{"formula": "Ca₂Ta₂O₇ (100)/SiO₂ (001) (P4₁2₁2) interface", "xc": "r2SCAN+rVV10 with HSE06 band edges", "valence offset (film less substrate) [eV]": 3.13, "conduction offset (film less substrate) [eV]": -0.710}